Task: estimate the PBEsol on HSE06 geometries result for the Ca–N complex (CaZr–NO) in monoclinic ZrO$_{2}$ (space group P2$_{1}$/c, No. 14) (charge +2, spin 1/2, on the O site with 3 Zr at a mean 2.09 Å, about C1 symmetry, nucleus: Zr with 7 O at 2.04 to 2.49 Å, 3.41 Å from the atom with the most spin) (remark: the isotropic part is numerically unsure by about 3 MHz; the isotropic part lacks core polarization).
Answer: isotropic hyperfine parameter a for zirconium-91 -8.76 MHz